DFT results

r2SCAN run on N dangling bond (backed by three Ga) with S in place of the N near the interface of SiO2 on the polar faces of GaN, 1.0 Å into the GaN from interface 2, the N face, (000-1), of GaN against SiO2 (remark: one site in one model; shallow levels aren't counted) finished: stable charge state across the GaN band gap = 0.00 e